Calculated properties

r²SCAN+rVV10 gives a free film of θ (C2/m) Al2O3 (with water at a chemical potential of -1.5 eV from a free molecule's energy at 0 K, from bulk and surface energies alone) (remark: this method missed its lab check) a thickness below which it is more stable than the α (corundum, R-3c) phase (at that phase's density) of 2.4 nm.